Computed values

We ran r2SCAN meta-GGA on HfAuIn (I4/mmm) and found that its formation energy is -0.41 eV atom⁻¹.
When BaWO2F4 (P2/c) is calculated with r2SCAN meta-GGA, the formation energy is -3.26 eV atom⁻¹.
We ran r2SCAN+U+rVV10 on Na2NiCl5 (P21/m) and found that its formation energy is -1.30 eV atom⁻¹.
When Zr3PdS (Cmcm) is calculated with r2SCAN meta-GGA, the formation energy is -1.03 eV atom⁻¹.
We ran r2SCAN meta-GGA on Ba4Sr5Ca3 (P-1) and found that its formation energy is -0.02 eV atom⁻¹.
When LiVSeS (P63mc) is calculated with r2SCAN meta-GGA, the formation energy is -1.22 eV atom⁻¹.
We ran r2SCAN+rVV10 on CPO2NF2 (I-4) and found that its formation energy is -1.69 eV atom⁻¹.
We ran r2SCAN meta-GGA on BaZnIrO5 (C2/c) and found that its formation energy is -1.59 eV atom⁻¹.
When Rb4LaY3Te8 (R-3m) is calculated with r2SCAN+rVV10, the formation energy is -1.68 eV atom⁻¹.
We ran r2SCAN meta-GGA on Y3ScMg4 (P4/mmm) and found that its formation energy is -0.09 eV atom⁻¹.
When Ca2PaRh2 (C2/c) is calculated with r2SCAN meta-GGA, the formation energy is -0.62 eV atom⁻¹.
We ran r2SCAN+rVV10 on ordered Cs0.5Rb0.125K0.375H (R-3m) and found that its formation energy is -0.28 eV atom⁻¹.